Calculated properties

Formula	Case	Method	Remark	ΔE_seg (reference: solute at its most stable site in bulk Cu, negative = favourable) [eV]
interstitial carbon at the asymmetric 35.4° Σ27 grain boundary (1 -4 1)/(-11 -4 5) in face-centred cubic copper	site ranked 35 of 65 from the most stable by a learned potential, 1.23 solute atoms per nm²	RPBE	not checked against measurements	-0.36